Calculated properties

1. H-elimination step cyclo[C(CC)CCHCCHCH]* → cyclo[C(CC)CCCCHCH]* + H* on an Ru(10-11) slab: harmonic transition-state theory on RPBE//rev-vdW-DF2 200 °C forward rate constant, log10(k/s⁻¹) 3.6, 300 °C forward rate constant, log10(k/s⁻¹) 5.3, 400 °C forward rate constant, log10(k/s⁻¹) 6.5, log10 of the reverse rate constant in s⁻¹ at 300 °C, per site at unit coverages 6.9
2. Ta(NH<sub>3</sub>)Br<sub>3</sub>* dissociation to Ta(NH<sub>2</sub>)Br<sub>3</sub>* + H* over ε-TaN(10-11) with N termination: harmonic transition-state theory on r2SCAN+rVV10//rev-vdW-DF2 (remark: the same calculation in rev-vdW-DF2 missed its lab check on barriers) 200 °C forward rate constant, log10(k/s⁻¹) 3.0, 300 °C forward rate constant, log10(k/s⁻¹) 4.7, 400 °C forward rate constant, log10(k/s⁻¹) 5.9, log10 of the reverse rate constant in s⁻¹ at 300 °C, per site at unit coverages -6.1
3. reaction Mo(N(CH3)2)* → Mo* + N(CH3)2* on Mo(110) precovered with 10.7 O per nm², supercell area of 1.12 nm²: harmonic transition-state theory on r2SCAN+rVV10//rev-vdW-DF2 (remark: the same calculation in rev-vdW-DF2 missed its lab check on clean surfaces' barriers; the layer rearranges into a higher form than its reference, and a lower one may exist; the layer has a lower arrangement that the search missed; the barrier may be too high, as the path starts above the reactants' lowest state) 200 °C forward rate constant, log10(k/s⁻¹) -3.5, 300 °C forward rate constant, log10(k/s⁻¹) -0.6, 400 °C forward rate constant, log10(k/s⁻¹) 1.4
4. C<sub>2</sub>H<sub>4</sub>(ads) → CH<sub>2</sub>CH(ads) + H(ads) on Si-terminated PtSi(011) (axes b < a < c): harmonic transition-state theory on rev-vdW-DF2 (remark: this method missed its lab check on barriers) 200 °C forward rate constant, log10(k/s⁻¹) -3.2, 300 °C forward rate constant, log10(k/s⁻¹) -0.3, 400 °C forward rate constant, log10(k/s⁻¹) 1.7, log10 of the reverse rate constant in s⁻¹ at 300 °C, per site at unit coverages 1.2, log10 of the fraction of gas-phase collisions with the surface that lead to reaction at 300 °C -2.2